Simulation summary

BaYCuS3 (space group No. 63), neutral Cu-site vacancy (VCu), Cu-rich limit
functional: DFT (r2SCAN)
defect formation energy: 1.05 eV

Ba2CaPd3O6 (space group Fmmm), neutral Ba vacancy, site 8f at 0.25 0.25 0.25, Ba-rich
functional: DFT (r2SCAN)
defect formation energy: 7.16 eV